* SnHfS4 [Pc]: PBEsol V/N 20 Å³ per atom
* NbZr2CN2 [P-3m1]: PBE enthalpy of formation -1.3 eV/atom